crystal	symmetry	case	method	E_form [eV atom⁻¹]
Zr2Te3F2	P-1, No. 2	nonmagnetic calculation	r²SCAN+rVV10	-2.1